DFT results

## SrAu₂SiS₃Se (P1)
HSE results
cell volume per atom: 25.7 Å3/atom

## LiCdPTe₄ (I4̄)
r²SCAN results
remark: without LO-TO splitting
top zone-centre optical mode: 353 1/cm

## In₂Ga₃BP₆ (Pmm2)
r²SCAN results
lowest zone-center optical phonon frequency (negative if imaginary): 52.25 1/cm

## Mo₂RuRh₃Si₂ (I4mm), -2.4% uniaxial strain parallel to [110]
HSE results
calculated VBM–CBM gap: 0.00 eV

## Be₃SO₂ (Cmc2₁)
rVV10 results
polycrystalline shear wave velocity: 6.133 km/s
ΘD (elastic): 964.1 K

## Ta2WMoC4 (P3m1)
PET-OMAD-S (machine-learned potential) results
enthalpy of formation: -0.22 eV atom⁻¹

## CdHg₄SeTe₄ (R3m), (112̄0) in-plane biaxial strain of +3%
SevenNet-l3i5 (machine-learned potential) results
remark: without LO-TO splitting
top zone-centre optical mode: 156 1/cm

## SrBaSi (P4₂/mmc)
GGA-PBEsol results
C44: 8.72 GPa
νH: 0.287
longitudinal acoustic velocity (polycrystalline average): 3.386 km/s
polycrystalline shear wave velocity: 1.850 km/s
ΘD (elastic): 182.5 K